DFT results

* metallic silver (Ag) (Fm-3m), Cl_i diffusion: RPBE on rescaled r2SCAN geometries (remark: not checked against measurements) migration barrier for 3D diffusion without ZPE correction 0.19 eV, Em for 3D diffusion (incl. r2SCAN ZPE) 0.18 eV
* tungsten mononitride (WN) (Pm-3m), Cl_i diffusion, at rest Cl takes a site of N and pushes that atom out: DFT (r2SCAN) (remark: not checked against measurements; the lowest interstitial has a host atom off its site, which may take a high barrier to reach; in the undisturbed crystal it would dissolve less, bind to vacancies much more strongly and perhaps move faster; a lower path may have been missed) migration barrier for 3D diffusion without ZPE correction 5.73 eV, ZPE-corrected migration barrier for 3D diffusion 5.71 eV